First-principles data

## interstitial O at the coincidence heterointerface joining Al-terminated θ-phase CuAl2(001) to N-terminated WC-structured TaN(0001), one solute atom per 1.08 nm², matched at 3:15 surface cells, rotated by 15°, TaN strained by 0.1% and -3.7%
DFT-r2SCAN results
remark: not checked against measurements; an idealized interface, with no sites tried inside the TaN; the fracture surfaces are metastable; the host has moments that may be an artifact; the conductor would break within itself first
ΔEFS of an interstitial solute, bulk CuAl2 site to TaN fracture surface (negative if bound): 0.73 eV